Compound	System	Method	Remark	⁶⁹Ga isotropic hyperfine coupling constant [MHz]	⁶⁹Ga hyperfine tensor eigenvalue closest to zero [MHz]	Principal value of A(⁶⁹Ga) with the second-largest magnitude [MHz]	Largest-magnitude principal value of the ⁶⁹Ga hyperfine tensor [MHz]
In-Ga-O in the amorphous phase (In:Ga at. ratio 1:5)	Ga atom (neighbours O at 1.84, 1.87, 1.87, 1.87 and 2.25 Å; nearest metal Ga at 2.90 Å; 5.66 Å from the defect) at an O vacancy holding one H (charge 0; as H on metal; the missing O was bonded to 4 Ga; nearest metals Ga at 1.9 Å, Ga at 2.1 Å, Ga at 2.5 Å, Ga at 2.5 Å and Ga at 2.6 Å)	HSE06 on r2SCAN geometries	not checked against measurements; a learned potential made the glass; it may ionize in a larger cell; this method's Ga and In couplings were 30 to 70% too small in two measured radicals; the isotropic part lacks core polarization; this form is never the stable one in HSE06	108	105	105	115
Ga-Zn-O in the amorphous phase (Ga:Zn at. ratio 1:1)	Ga atom (neighbours O at 1.86, 1.87 and 2.06 Å; nearest metal Ga at 3.01 Å; 1.84 Å from the defect) with the most spin in its sphere at an O vacancy holding one H (charge 0; as H on metal; the missing O was bonded to 2 Ga and 1 Zn; nearest metals Ga at 1.8 Å, Ga at 1.8 Å, Ga at 3.5 Å, Zn at 3.6 Å and Zn at 3.6 Å)	LAK on r2SCAN geometries	not checked against measurements; a learned potential made the glass; the isotropic part lacks core polarization; this form is never the stable one in HSE06	4533	4459	4465	4676
amorphous mixed oxide of indium, gallium and zinc in the atomic proportions 2:3:1	Ga atom (neighbours O at 1.80, 1.85 and 1.93 Å; nearest metal In at 2.99 Å; 1.68 Å from the defect) with the most spin in its sphere at an O vacancy with one H 2.3 Å away (charge 0; as H on metal; the missing O was bonded to 2 In and 1 Ga; the metals nearest to the vacant site are Ga at 1.7 Å, In at 1.8 Å, In at 2.5 Å, Ga at 2.9 Å and Zn at 3.1 Å)	r2SCAN meta-GGA	not checked against measurements; a learned potential made the glass; this method's Ga and In couplings were 30 to 70% too small in two measured radicals; the isotropic part lacks core polarization; this form is never the stable one in HSE06	894	850	853	980
amorphous Ga-Zn oxide (Ga:Zn = 1:2)	Ga atom (neighbours O at 1.82, 1.88 and 1.88 Å; nearest metal Zn at 2.74 Å; 1.73 Å from the defect) with the most spin in its sphere at an O vacancy holding one H (charge 0; as H on metal; the missing O was bonded to 1 Ga and 2 Zn; nearest metals Zn at 1.2 Å, Ga at 1.7 Å, Zn at 2.5 Å, Zn at 3.3 Å and Ga at 3.4 Å)	r2SCAN meta-GGA	not checked against measurements; a learned potential made the glass; it may ionize in a larger cell; this method's Ga and In couplings were 30 to 70% too small in two measured radicals; the isotropic part lacks core polarization; this form is never the stable one in HSE06	1812	1752	1755	1928
a-Ga2O3	Ga atom (neighbours O at 1.81, 1.84, 1.84 and 1.88 Å; nearest metal Ga at 3.10 Å; 4.6 Å from the defect) at an O vacancy holding one H (charge 0; as H on metal; the missing O was bonded to 3 Ga; nearest metals Ga at 1.7 Å, Ga at 2.5 Å, Ga at 2.7 Å, Ga at 3.2 Å and Ga at 3.7 Å)	r2SCAN meta-GGA	not checked against measurements; a learned potential made the glass; this method's Ga and In couplings were 30 to 70% too small in two measured radicals; the isotropic part lacks core polarization; this form is never the stable one in HSE06	66.4	63.6	64.2	71.3
low-density amorphous InGaZnO4 (5.24 g/cm³)	Ga atom (neighbours O at 1.81, 1.83, 1.85 and 1.88 Å; nearest metal Ga at 3.15 Å; 4.76 Å from the defect) at an O vacancy holding one H (charge 0; as H on metal; the missing O was bonded to 2 Ga and 1 Zn; nearest metals Zn at 1.6 Å, Ga at 1.9 Å, Ga at 2.7 Å, Zn at 2.8 Å and Zn at 3.6 Å)	HSE06 on r2SCAN geometries	not checked against measurements; a learned potential made the glass; this method's Ga and In couplings were 30 to 70% too small in two measured radicals; the isotropic part lacks core polarization; this form is never the stable one in HSE06	51.3	48.2	48.8	56.9
amorphous mixed oxide of indium, gallium and zinc in the atomic proportions 1:1:2	Ga atom (neighbours O at 1.81, 1.82 and 1.86 Å; nearest metal Ga at 2.85 Å; 1.35 Å from the defect) at an O vacancy with one H 3.4 Å away (charge 0; as H on metal; the missing O was bonded to 2 Ga and 1 Zn; the metals nearest to the vacant site are Ga at 1.3 Å, Ga at 2.0 Å, Zn at 2.6 Å, Zn at 3.1 Å and Zn at 3.4 Å)	LAK on r2SCAN geometries	not checked against measurements; a learned potential made the glass; the isotropic part lacks core polarization; this form is never the stable one in HSE06	331	283	287	423
amorphous Ga-Zn oxide (Ga:Zn = 2:1)	Ga atom (neighbours O at 1.83, 1.90, 1.93 and 2.01 Å; nearest metal Ga at 2.88 Å; 1.76 Å from the defect) at an O vacancy (charge +1; the missing O was bonded to 2 Ga and 1 Zn; nearest metals Ga at 1.7 Å, Ga at 1.8 Å, Zn at 2.1 Å, Zn at 3.1 Å and Ga at 3.3 Å)	r2SCAN meta-GGA	not checked against measurements; a learned potential made the glass; this method's Ga and In couplings were 30 to 70% too small in two measured radicals; the isotropic part lacks core polarization; this form is never the stable one in HSE06	486	458	461	538
Ga-Zn-O in the amorphous phase (Ga:Zn at. ratio 5:1)	Ga atom (neighbours O at 1.90, 1.91, 1.95, 1.96 and 1.98 Å; nearest metal Ga at 2.81 Å; 2.91 Å from the defect) at an O vacancy holding one H (charge 0; as H on metal; the missing O was bonded to 3 Ga; nearest metals Ga at 1.5 Å, Ga at 2.9 Å, Ga at 3.1 Å, Ga at 3.2 Å and Ga at 3.3 Å)	r2SCAN meta-GGA	not checked against measurements; a learned potential made the glass; this method's Ga and In couplings were 30 to 70% too small in two measured radicals; the isotropic part lacks core polarization; this form is never the stable one in HSE06	98.0	94.0	95.0	106
amorphous In-Ga-Zn oxide (In:Ga:Zn = 4:2:3)	Ga atom (neighbours O at 1.88 and 1.90 Å; H at 1.62 Å; nearest metal Zn at 3.07 Å; 1.62 Å from the defect) with the most spin in its sphere at an O vacancy with one H 2.8 Å away (charge 0; as H on metal; the missing O was bonded to 2 In and 1 Ga; the metals nearest to the vacant site are Ga at 1.8 Å, Ga at 2.3 Å, In at 2.4 Å, Zn at 2.5 Å and In at 2.9 Å)	r2SCAN meta-GGA	not checked against measurements; a learned potential made the glass; it may ionize in a larger cell; this method's Ga and In couplings were 30 to 70% too small in two measured radicals; the isotropic part lacks core polarization; this form is never the stable one in HSE06	2463	2381	2387	2620
amorphous mixed oxide of indium, gallium and zinc in the atomic proportions 2:1:2	Ga atom (neighbours O at 1.83, 1.86 and 1.96 Å; nearest metal Ga at 2.72 Å; 2.26 Å from the defect) with the most spin in its sphere at an O vacancy holding one H (charge 0; as H on metal; the missing O was bonded to 2 Ga and 1 Zn; nearest metals Ga at 1.7 Å, Zn at 1.9 Å, Ga at 2.3 Å, Zn at 3.0 Å and In at 3.4 Å)	LAK on r2SCAN geometries	not checked against measurements; a learned potential made the glass; it may ionize in a larger cell; the isotropic part lacks core polarization; this form is never the stable one in HSE06	3253	3174	3175	3409
amorphous mixed oxide of indium, gallium and zinc in the atomic proportions 3:1:2	Ga atom (neighbours O at 1.85, 1.86 and 1.88 Å; nearest metal Ga at 3.09 Å; 1.72 Å from the defect) with the most spin in its sphere at an O vacancy with one H 2.2 Å away (charge 0; as H on metal; the missing O was bonded to 2 In and 1 Ga; the metals nearest to the vacant site are Ga at 1.7 Å, In at 2.0 Å, In at 2.4 Å, Ga at 3.4 Å and Zn at 3.5 Å)	HSE06 on r2SCAN geometries	not checked against measurements; a learned potential made the glass; this method's Ga and In couplings were 30 to 70% too small in two measured radicals; the isotropic part lacks core polarization; this form is never the stable one in HSE06	2287	2216	2217	2429